{"formula": "BeZnSi2As4", "sg": "Pc", "xc": "r²SCAN", "G-modulus [GPa]": 55, "Young's modulus of elasticity [GPa]": 134}
{"formula": "LiMgInTe3", "sg": "Cc", "xc": "r²SCAN", "G-modulus [GPa]": 12, "Young's modulus of elasticity [GPa]": 31}
{"formula": "Y5Pd2Au", "sg": "P4/ncc", "xc": "r²SCAN", "G-modulus [GPa]": 15, "Young's modulus of elasticity [GPa]": 41}
{"formula": "La3Sb2Se3", "sg": "I4/mmm", "xc": "r²SCAN", "G-modulus [GPa]": 34, "Young's modulus of elasticity [GPa]": 85}
{"formula": "silicon nitride", "sg": "C2/m", "xc": "r²SCAN", "G-modulus [GPa]": 77, "Young's modulus of elasticity [GPa]": 185, "observed": "Si3N4 (amorphous): Young's modulus 290 GPa (298 K); Si3N4 (β, P63/m): shear modulus 125 GPa (ceramic, isotropic polycrystal)"}
{"formula": "Rb8Hg2In5VTe16", "sg": "P-42m", "xc": "r²SCAN+rVV10", "G-modulus [GPa]": 12, "Young's modulus of elasticity [GPa]": 31}
{"formula": "PbHf3O8", "sg": "P2", "xc": "r²SCAN", "G-modulus [GPa]": 71, "Young's modulus of elasticity [GPa]": 188}
{"formula": "FeCrTeO6", "sg": "P42nm", "xc": "r²SCAN+U", "G-modulus [GPa]": 108, "Young's modulus of elasticity [GPa]": 277}
{"formula": "MoAs2Te2", "sg": "P3m1", "xc": "r²SCAN+rVV10", "G-modulus [GPa]": 21, "Young's modulus of elasticity [GPa]": 51}
{"formula": "TlLaSe2", "sg": "P63/mmc", "xc": "r²SCAN", "G-modulus [GPa]": 18, "Young's modulus of elasticity [GPa]": 47}
{"formula": "Li2ZnSnS4", "sg": "Pmn21", "xc": "r²SCAN+rVV10", "G-modulus [GPa]": 19, "Young's modulus of elasticity [GPa]": 51}
{"formula": "Gd2LuTiO5N", "sg": "Cmc21", "xc": "r²SCAN", "G-modulus [GPa]": 65, "Young's modulus of elasticity [GPa]": 170}
{"formula": "NaLiHfZr3N6", "sg": "P3112", "xc": "PBEsol", "G-modulus [GPa]": 132, "Young's modulus of elasticity [GPa]": 319}
{"formula": "BaYScTe4", "sg": "Pnma", "xc": "r²SCAN", "G-modulus [GPa]": 23, "Young's modulus of elasticity [GPa]": 60}
{"formula": "SiH2S", "sg": "Amm2", "xc": "r²SCAN+rVV10", "G-modulus [GPa]": 10, "Young's modulus of elasticity [GPa]": 26}
{"formula": "ordered Sr0.25Ca0.75HfO3", "sg": "Pm", "xc": "r²SCAN", "G-modulus [GPa]": 99, "Young's modulus of elasticity [GPa]": 249}
{"formula": "Cs3LuAs2", "sg": "Ibam", "xc": "r²SCAN", "G-modulus [GPa]": 8, "Young's modulus of elasticity [GPa]": 20}
{"formula": "ScMgPt2", "sg": "Fm-3m", "xc": "r²SCAN", "G-modulus [GPa]": 28, "Young's modulus of elasticity [GPa]": 78}
{"formula": "LiPt2", "sg": "P-3m1", "xc": "r²SCAN+rVV10", "G-modulus [GPa]": 70, "Young's modulus of elasticity [GPa]": 184}
{"formula": "ThCN", "sg": "C2/m", "xc": "r²SCAN", "G-modulus [GPa]": 36.8, "Young's modulus of elasticity [GPa]": 99}
{"formula": "neodymium iridate", "sg": "Imm2", "xc": "r²SCAN", "G-modulus [GPa]": 67, "Young's modulus of elasticity [GPa]": 180}
{"formula": "selenium dioxide", "sg": "Pbca", "xc": "r²SCAN+rVV10", "G-modulus [GPa]": 16, "Young's modulus of elasticity [GPa]": 41}
{"formula": "Hf2Al4C5", "sg": "R-3m", "xc": "r²SCAN", "G-modulus [GPa]": 143, "Young's modulus of elasticity [GPa]": 346}
{"formula": "Na3CuGa4Si8O24", "sg": "P2", "xc": "r²SCAN", "G-modulus [GPa]": 68, "Young's modulus of elasticity [GPa]": 175}
{"formula": "TiNi2Cd3", "sg": "Fd-3m", "xc": "r²SCAN", "G-modulus [GPa]": 46, "Young's modulus of elasticity [GPa]": 122}
{"formula": "DyPaO4", "sg": "P4/mmm", "xc": "r²SCAN", "G-modulus [GPa]": 94, "Young's modulus of elasticity [GPa]": 246}
{"formula": "LaHI2", "sg": "P63/mmc", "xc": "r²SCAN+rVV10", "G-modulus [GPa]": 14, "Young's modulus of elasticity [GPa]": 35}
{"formula": "Zr8N7", "sg": "C2/m", "xc": "r²SCAN", "G-modulus [GPa]": 134, "Young's modulus of elasticity [GPa]": 338}
{"formula": "Rb2Zn2ThSe3S2", "sg": "Cmcm", "xc": "r²SCAN", "G-modulus [GPa]": 14, "Young's modulus of elasticity [GPa]": 35}
{"formula": "Ba5TaMo4O9F21", "sg": "P1", "xc": "r²SCAN", "G-modulus [GPa]": 25, "Young's modulus of elasticity [GPa]": 61}
{"formula": "Sr5Mg24Ge18", "sg": "Cmmm", "xc": "LDA", "G-modulus [GPa]": 38, "Young's modulus of elasticity [GPa]": 92}
{"formula": "monoclinic InGaO3", "xc": "PBEsol", "G-modulus [GPa]": 56, "Young's modulus of elasticity [GPa]": 149}